Q: What does r2SCAN+rVV10 give for Sc₂Ge₂O₅ in No. 164?
A: The effective mass of electrons is 0.59 m₀.